DFT results

At the TASK on r2SCAN geometries level, I-substituted In2O3 (Ia-3, 4.17% of the O sublattice, dopant concentration 1.9×10²¹ cm⁻³) (neutral dopants in a periodic supercell, undoped r2SCAN lattice parameters, without SOC) (remark: not checked against measurements) shows a Fermi level position above the CBM of 1.581 eV.

At the RPBE on r2SCAN geometries level, antimony at the aluminum position (SbAl) in cubic AuAl2 [Fm-3m, No. 225] (chemical potentials bounded by the elemental phases or spontaneous vacancy formation, competing compounds not considered) (remark: not checked against measurements) shows a dissolution energy of Sb from bulk Sb (Au-rich) of 0.73 eV and a dissolution energy of Sb from bulk Sb (Al-rich) of 1.36 eV.

At the PBEsol on r2SCAN geometries level, palladium hopping between interstitial positions in cubic NiSi2 [Fm-3m, No. 225] (remark: not checked against measurements) shows an activation energy for migration in three dimensions of 1.56 eV and a highest saddle-point energy along the Pd diffusion path relative to bulk Pd of 2.86 eV.

At the r2SCAN level, hafnium at the aluminum position (HfAl) in cubic ordered Ga0.875Al0.125As [F-43m, No. 216] (alloy with ordered site occupancies) shows a nearest-neighbor Hf-As distance (charge state 0) of 2.57 angstrom and a Δr(Hf) from the lattice site, q = 0 of 0.03 angstrom.